1. LaPd in P63/mmc: BEEF-vdW volume 28.0 Å³ per atom